First-principles data

With r²SCAN+U, we obtain for ZrV2O6 [Cm] a net magnetic moment of 0.00 μB per atom.
With r²SCAN, we obtain for trigonal U2N2Se [P-3m1, #164] a net magnetic moment of 0.00 μB per atom.
With r²SCAN, we obtain for rhombohedral IrCaSr3O6 [R-3c, #167] a net magnetic moment of 0.09 μB per atom.
Calculations on NaCl-type GdTe with r²SCAN+rVV10 yield a net magnetic moment of 0.00 μB per atom.
With r²SCAN, we obtain for rhombohedral CuGdO2 [R-3m, #166] a net magnetic moment of 0.00 μB per atom.
With r²SCAN, we obtain for tetragonal FeCuSe2 [P-42m, #111] a net magnetic moment of 0.00 μB per atom.
Calculations on CuV6O15 [P-1] with r²SCAN yield a net magnetic moment of 0.02 μB per atom.
Calculations on orthorhombic V2CaO5 [Pmmn, #59] with r²SCAN+U yield a net magnetic moment of 0.00 μB per atom.
Calculations on monoclinic VSnI4 [C2/m, #12] with r²SCAN+U+rVV10 yield a net magnetic moment of 0.50 μB per atom.
Calculations on FeCo6Al5 [Cmmm] with r²SCAN yield a net magnetic moment of 0.00 μB per atom.
With r²SCAN+U, we obtain for triclinic V6Fe4Cu3O24 [P1, #1] a net magnetic moment of 0.03 μB per atom.
Calculations on monoclinic Cr2Hf2C3 [C2/m, #12] with r²SCAN yield a net magnetic moment of 0.00 μB per atom.
With r²SCAN+rVV10, we obtain for NpCl3F [C2/m] a net magnetic moment of 0.60 μB per atom.
With r²SCAN, we obtain for orthorhombic CrTaP [Pnma, #62] a net magnetic moment of 0.60 μB per atom.
With r²SCAN, we obtain for cubic TiLaO3 a net magnetic moment of 0.00 μB per atom. As measured, TiLaO3 (phase not stated) has a saturation moment per atom of 0.0014 μB (4.2 K, weak ferromagnet).
With r²SCAN, we obtain for orthorhombic SnFeZnO4 [Imma, #74] a net magnetic moment of 0.00 μB per atom.